Simulation summary

AlBPSb (Pm), -3% biaxial strain in the (001) plane, other dimensions held; DFT-PBEsol; spectral reflectance at 589 nm: 36.78 %; 589 nm refractive index: 3.922; extinction coefficient at 589 nm: 0.767; 193 nm refractive index: 1.308; extinction coefficient at 193 nm: 2.820
ordered Sr0.5Ca0.5ZrO3 (P4/mmm); DD-PBE0; computed minimum direct band gap: 5.360 eV; median optical transition energy E_med: 10.24 eV